the study of a defect in HSE06 (with r²SCAN+rVV10's lattice and size correction) gives Ge-site P (PGe) in germanium monoarsenide (C2/m) a P donor level below the conduction band minimum (HSE06) of 0.21 eV, a HSE06 defect acceptor level above the VBM of 1.46 eV and a min(ET − EV, EC − ET) for the deepest defect level in HSE06 of 0.21 eV.